HSE06 hybrid DFT predicts that an O atom (bonded to 1 H at 0.98 Å and 2 Zr at 2.21 to 2.31 Å; bonded to the added H; 5.4 Å into the amorphous ZrO2 from the interface) at interstitial H (charge +1; 5.1 Å into the amorphous ZrO2 from the interface) in a stack of a-ZrO₂ on a-Al₂O₃ (remark: one small model of the interface; includes a wider rearrangement of the stack) has a ground-state IAO charge of O of -0.82 e.